1. diamond-cubic Ge (Fd-3m), Ta on Ge's site, charge +1, Ta relaxed off the site, like an interstitial beside a vacancy, no free-carrier scattering, 1e20 defects/cm³: r2SCAN + T-matrix and Boltzmann transport (remark: this method missed its lab check on dopants that give free carriers) avg. phonon-defect scattering rate (ΔM only, f = 0.5 THz) 0.026 ns⁻¹, avg. phonon-defect scattering rate (ΔM only, f = 1 THz) 0.59 ns⁻¹, avg. phonon-defect scattering rate (ΔM only, f = 1.5 THz) 7.6 ns⁻¹, avg. phonon-defect scattering rate (ΔM only, f = 2 THz) 55 ns⁻¹, avg. phonon-defect scattering rate (ΔM only, f = 3 THz) 21 ns⁻¹, avg. phonon-defect scattering rate (ΔM only, f = 4 THz) 8.4 ns⁻¹
2. a single Al adatom on Ag(100): transition-state theory on RPBE with r2SCAN+rVV10's prefactor (remark: the same calculation in r2SCAN+rVV10 missed its lab check on barriers; the prefactor is assumed, and may be tenfold off) single-path rate of place exchange between adatom and surface atom at 25 °C 1.7e+09 s⁻¹, single-path rate of place exchange between adatom and surface atom at 100 °C 8.8e+09 s⁻¹, single-path rate of place exchange between adatom and surface atom at 250 °C 5.7e+10 s⁻¹, single-path rate of place exchange between adatom and surface atom at 400 °C 1.6e+11 s⁻¹
3. beta-Si3N4 (P63/m), Al on Si's site next to B on Si's site, charge -1, spin 1/2, about Cs symmetry, nucleus: Si with 4 N at 1.73 to 1.74 Å, 3.39 Å from the atom with the most spin, mean of 2 alike: hybrid DFT (HSE06) (remark: the isotropic part lacks core polarization) smallest-magnitude principal value of the ²⁹Si hyperfine tensor 1.75 MHz, median-magnitude eigenvalue of A(²⁹Si) 3.16 MHz, ²⁹Si principal hyperfine coupling constant of largest magnitude 3.25 MHz
4. O diffusion along the Σ13 (431)[1̄11] symmetric tilt grain boundary in bcc Mo: DFT (PBEsol) (remark: the same calculation in r2SCAN missed its lab check; the path in the bulk is nearly flat, and its top is unsure) activation energy in the easiest direction minus the bulk value 0.74 eV
5. Si₂V (P6₂22), hydrogen–vacancy complex (Hᵢ–Va_V): DFT (r2SCAN) (remark: not checked against measurements) defect formation energy relative to the lowest-energy H site at the V-rich limit where a native defect becomes spontaneous 3.05 eV, defect formation energy relative to the lowest-energy H site at the Si-rich limit where a native defect becomes spontaneous 0.00 eV, defect formation energy relative to the lowest-energy H site, with chemical potentials halfway between their extremes 1.29 eV
6. a Ga vacancy near the interface of SiO2 on the polar faces of GaN, 3.9 Å into the GaN from interface 2, the N face, (000-1), of GaN against SiO2, at a site bonded to 4 N: hybrid DFT (HSE06) (remark: one site in one model; this method missed its lab check) A_iso(14N) of the atom with the highest spin population, q = -1 17.7 MHz
7. N_Si in the vicinity of the Si₂N₂O/Si(001) interface, 3.9 Å deep in Si, measured from interface 1: hybrid DFT (HSE06) (remark: one site in one model; one charge is only metastable; this method missed its lab check) +1/0 CTL with respect to the VBM of Si -0.32 eV
8. amorphous InGaO_x (In/Ga = 3/1), In atom (bonded to 5 O at 2.10 to 2.23 Å), quenched, defect-free, sample ID 7: HSE06 on r2SCAN geometries (remark: such values missed their lab check, which had only other elements; a learned potential made the glass) indium-115 quadrupolar coupling C_Q 195 MHz
9. the reaction cyclo[C(C(CH)(CH3))CHCHC(CH3)(O)CHCH]* → cyclo[C(C(CH)(CH3))CCHC(CH3)(O)CHCH]* + H* on Ru(10-11): r2SCAN+rVV10//rev-vdW-DF2 (remark: the same calculation in rev-vdW-DF2 missed its lab check) reaction barrier measured from the adsorbed reactant 0.39 eV
10. amorphous SiBCN network in which 8% of the atoms are hydrogen (simulation cell Si₂₈B₂₄N₅₄C₈H₁₀), reaction B-N + CH3OH → B-OCH3 + H-N of one molecule with one B-N bond, one scissile bond of 1.46 Å, chosen for a low-energy TS, B under attack linked to 2 N and 1 C, leaving-group N linked to 1 B and 2 Si at 109° and 114° to the scissile bond: r2SCAN+rVV10 (remark: not checked against measurements; the glass is a bond-switching model; this glass's gap and easiest reactions may be those of defects) ΔE(free molecule + empty glass → pre-reaction complex) -0.74 eV
11. zero-bias junction of FE Hf₀.₅Zr₀.₅O₂(001) (Pca2_1) with Ti-terminated TiN(111) on both sides, 8 cation planes thick, ordered alloy, rock-salt TiN strained to fit the film, abrupt single-domain model, polarization counted from cubic fluorite, with 1/2 O removed and 1/2 N added for each outermost cation at its top interface, polarized away from the top interface, at the interface that the polarization points toward: r2SCAN+rVV10 (remark: not checked against measurements; the film became distorted at an interface; the film reconstructed here) N_contacts/A for Zr(film)–Ti(electrode) 13.9 per nm², length of the shortest contact between zirconium in the film and titanium in the electrode 2.87 Å, mean interfacial bond length between film Zr and electrode Ti 3.37 Å
12. quartz-type GeO₂, carbon-for-germanium substitution (CGe): DD-RSH-CAM (remark: this charge state isn't settled) C off-site displacement, q = +4 1.09 Å
13. silylated alpha-cristobalite SiO₂ (101) surface, 2.4 O-SiMe3 and 2.4 OH per square nanometer, etch step (*O)Si(CH3)3 + HF(g) + H2O(g) → *OH + H2O(g) + SiF(CH3)3(g) (HF breaking the last Si-O back bond, with H2O as the proton's relay), lateral cell area of 1.63 nm²: transition-state theory on HSE06-D3(BJ)//r2SCAN+rVV10 (remark: r2SCAN+rVV10 missed its lab check on barriers) log10 of the unimolecular rate constant in s⁻¹ at 25 °C, adsorbed state to transition state -18.4, log10 of the unimolecular rate constant in s⁻¹ at 250 °C, adsorbed state to transition state -5.5, log10 of the unimolecular rate constant in s⁻¹ at 600 °C, adsorbed state to transition state 1.3
14. monoclinic (P21/c) Hf0.5Zr0.5O2 with La on 6.25% of the cation sites and P on 6.25% of the cation sites, stress-free, one quasi-random Hf14Zr14La2P2O64 cell: r2SCAN+rVV10 (remark: not checked against measurements; the polar phase is strongly distorted; a more distorted form of the stress-free polar phase is lower) ΔE vs. Pca2_1 -59.0 meV per formula unit
15. interstitially incorporated Li in amorphous HfO₂, q = +1 e, averaged over the simulation cells: DFT (r2SCAN) (remark: a learned potential made the glass) QTAIM charge of Li at the start of migration 0.89 e, net magnetic moment (spin) before the hop 0.0 μ_B, nearest-neighbour distance of Li in the initial state of migration 1.89 Å, E_strain of the glass (initial state of migration) 0.68 eV
16. atomic Cl adsorbed on Al/Cu-terminated η2-CuAl(001) (axes b < c < a): rev-vdW-DF2 ΔZPE_ads 0.03 eV, total net Bader charge summed over the adsorbate atoms -0.84 e, work function shift on adsorption at 1 adsorbate per 1.23 nm² 0.48 eV, maximum harmonic vibrational wavenumber of the adsorbate 291 cm⁻¹
17. amorphous GaZnO_x (Ga/Zn = 5/1), Zn atom (bonded to 5 O at 2.01 to 2.17 Å), quenched, defect-free, sample ID 4: HSE06 on r2SCAN geometries (remark: such values missed their lab check; a learned potential made the glass) nuclear quadrupole coupling constant C_Q of ⁶⁷Zn 14.8 MHz
18. a-InGaZnO (In:Ga:Zn = 10:1:1), O atom (of a hydroxyl; neighbours In at 2.08 Å (which has 3 O), In at 2.21 Å (6 O), In at 2.43 Å (5 O); H at 1.017 Å; 1.02 Å from the defect) at interstitial H (charge -1; as a hydroxyl; nearest metals In at 2.6 Å, In at 2.6 Å, In at 2.7 Å, In at 2.8 Å and In at 3.1 Å): LAK on r2SCAN geometries (remark: such values missed their lab check; a learned potential made the glass; it may ionize in a larger cell; metals trap two of the electrons, and in HSE06 such forms are almost never as stable as charge +1) ¹⁷O NMR quadrupolar coupling parameter C_Q -4.21 MHz, asymmetry parameter of the nuclear quadrupole interaction 0.33
19. aqueous H₂O₂ oxidation, with HF participating, of the Si–Ge bond in a cluster mimicking SiGe (SiH(GeH₃)₂-GeH₃), 3 additional explicit water molecules, 1 M preassociated etchant, stepwise oxidation: ωB97M-V/SMD//B3LYP-D4 (remark: this method missed its lab check; ωB97M-V's barriers for Ge and SiGe are far above those from measured etch rates) effective activation Gibbs energy at 25 °C (maximum rise above the lowest preceding minimum, reactants included) 138.2 kJ mol⁻¹, base-10 logarithm of the per-bond Eyring rate in s⁻¹ at 25 °C and a pre-associated etchant concentration of 1 mol L⁻¹ -11.4
20. α-Al₂O₃, zinc–hydrogen complex (Zn_Al–Hᵢ), charge -1, spin 1/2, about C3 symmetry, nucleus: Al with 6 O at 1.88 to 1.97 Å and 1 H at 1.95 Å, 1.95 Å from the atom with the most spin: hybrid DFT (HSE06) (remark: this charge is never the stable one; the isotropic part lacks core polarization) smallest-magnitude principal component of A(²⁷Al) -20.8 MHz, intermediate-magnitude principal value of the ²⁷Al hyperfine tensor -28.3 MHz, aluminum-27 A-tensor principal value with the largest magnitude -28.3 MHz
21. a-InGaZnO (In:Ga:Zn = 1:4:1), Ga atom (bonded to 5 O; 1.97 Å from the defect) at an O vacancy (charge +2; the missing O was bonded to 1 In, 1 Ga and 1 Zn; nearest metals Ga at 2.0 Å, Zn at 2.3 Å, In at 2.8 Å, Ga at 3.1 Å and Zn at 3.1 Å): DFT (r2SCAN) (remark: such values missed their lab check; a learned potential made the glass; includes a lasting rearrangement of the glass) C_Q (e²qQ/h) of ⁷¹Ga 21.8 MHz, asymmetry parameter of the nuclear quadrupole interaction 0.39
22. a-InGaZnO (In:Ga:Zn = 1:3:2), O atom (bonded to 2 In and 1 Ga; 3.34 Å from the defect) at an O vacancy (charge 0; the missing O was bonded to 3 Ga; nearest metals Ga at 1.6 Å, Ga at 2.5 Å, Zn at 2.6 Å, Ga at 2.6 Å and Ga at 3.3 Å): HSE06 on r2SCAN geometries (remark: such values missed their lab check; a learned potential made the glass) ¹⁷O NMR quadrupolar coupling parameter C_Q 6.44 MHz
23. HfO₂ (Pca2₁), carbon–fluorine complex (CO–FO), charge 0, spin 1/2, on the O site with 3 Hf at a mean 2.10 Å and the O site with 4 Hf at a mean 2.18 Å, about C1 symmetry, nucleus: O with 3 Hf at 2.01 to 2.17 Å, 2.82 Å from the atom with the most spin: DD-PBE0 on HSE06 geometries (remark: this charge is never the stable one; the electron may be partly the host's own) isotropic hyperfine interaction with the oxygen-17 nucleus -7.70 MHz, anisotropic part b of the ¹⁷O hyperfine interaction (A∥ = a_iso + 2b) -3.09 MHz, ¹⁷O quadrupole coupling constant 1.78 MHz, atomic spin population (Voronoi partitioning) 0.018 electrons
24. HfSiO4 (I41/amd), Ag on Hf's site, with the pure elements as reservoirs: rev-vdW-DF2 with HSE06 band edges (remark: not checked against measurements) defect formation energy at mid-gap 11.11 eV, q minimizing the formation energy E_f(q) at EF = Eg/2 above the VBM -2 e
25. RhSi (Pnma), Sn in solid solution, element-rich limits at μi = μi(pure element) or where a vacancy formation energy reaches zero, other compounds neglected: PBEsol on r2SCAN geometries (remark: not checked against measurements) equilibrium activation energy for diffusion by the interstitial mechanism, relative to its most stable site (Rh-rich limit) 6.17 eV, equilibrium activation energy for diffusion by the interstitial mechanism, relative to its most stable site (Si-rich limit) 4.40 eV
26. ZrSiO4 (I41/amd), Al on Si's site next to Al on Si's site, charge -1, spin 1/2, about Cs symmetry, nucleus: Zr with 8 O at 2.08 to 2.32 Å, 2.22 Å from the atom with the most spin: PBEsol on HSE06 geometries (remark: this charge is never the stable one) quadrupole interaction constant eQV_zz/h for zirconium-91 7.82 MHz, atomic spin population (Voronoi partitioning) -0.010 electrons
27. rock-salt MgO, sodium–hydrogen complex (Na_Mg–Hᵢ), charge -1, spin 1/2, about C3v symmetry, nucleus: Mg with 1 H at 1.86 Å and 6 O at 2.09 to 2.19 Å, 1.86 Å from the atom with the most spin, mean of 3 alike: PBEsol on HSE06 geometries (remark: this charge is never the stable one; the sign means little, as η is near 1) magnesium-25 quadrupole coupling constant eQV_zz/h -1.83 MHz
28. low-density amorphous structure of InGaZnO₄ at 4.75 grams per cubic centimetre, O atom (bonded to 1 In and 2 Ga; 3.39 Å from the defect) at an O vacancy (charge +2; the missing O was bonded to 3 In and 1 Ga; nearest metals In at 2.0 Å, In at 2.2 Å, Ga at 2.4 Å, In at 2.8 Å and Zn at 3.6 Å): DFT (r2SCAN) (remark: such values missed their lab check; a learned potential made the glass; includes a lasting rearrangement of the glass) ¹⁷O NMR quadrupolar coupling parameter C_Q 5.09 MHz, asymmetry parameter of the nuclear quadrupole interaction 0.49
29. amorphous InZnO_x (In/Zn = 1/1), In atom (bonded to 6 O at 2.09 to 2.51 Å), quenched, defect-free, sample ID 5: DFT (r2SCAN) (remark: such values missed their lab check, which had only other elements; a learned potential made the glass) indium-115 quadrupolar coupling C_Q 244 MHz, asymmetry parameter of the nuclear quadrupole interaction 0.08
30. wurtzite GaN alloyed with Be and Hf at 4.17% and 4.17% of the cation sites, respectively, σ = 0, single SQS configuration, Ga₄₄Be₂Hf₂N₄₈: DFT-LDA (remark: not checked against measurements) a 3.155 Å, c-axis lattice parameter 5.128 Å
31. gaseous Sc(tBu)Cl2, name: (tert-butyl)dichloroscandium: binary-encounter-Bethe (BEB) theory on G0W0 levels//ωB97X-D3(BJ) (remark: not checked against measurements) total ionization cross section at an incident electron energy of 70 eV 22.4 Å², total ionization cross section at an incident electron energy of 100 eV 21.6 Å², total ionization cross section at an incident electron energy of 200 eV 16.8 Å², total ionization cross section at an incident electron energy of 500 eV 9.72 Å², total ionization cross section at an incident electron energy of 1000 eV 5.85 Å²
32. gaseous Si(NMe2)2(OiPr), name: bis(dimethylamido)(isopropoxo)silicon: G0W0@ωB97X-D3(BJ)//ωB97X-D3(BJ) (remark: not checked against measurements) electron binding energy of occupied level 7, numbered downward from the highest with degenerate levels taken together 12.9 eV, electron binding energy of occupied level 8, numbered downward from the highest with degenerate levels taken together 13.1 eV, electron binding energy of occupied level 9, numbered downward from the highest with degenerate levels taken together 13.2 eV, electron binding energy of occupied level 10, numbered downward from the highest with degenerate levels taken together 13.8 eV, electron binding energy of occupied level 11, numbered downward from the highest with degenerate levels taken together 13.9 eV, electron binding energy of occupied level 12, numbered downward from the highest with degenerate levels taken together 14.8 eV